Simulation summary

crystal, symmetry, system, functional, result
V4ZnGeC2, P-6m2, "(11-20) surface, 5.9 Å film", HSE06, DOS near EF (about ±0.2 eV) 0.492 states/eV per atom
rhombohedral LaAgSeTe, #166, "(11-20) face, slab thickness = 4.7 Å", HISS, EA 3.0 eV